tantalum selenide Ta4Se9 (space group P3m1, no. 156), spin-paired calculation by r²SCAN+D4 → computed Eg 0.00 eV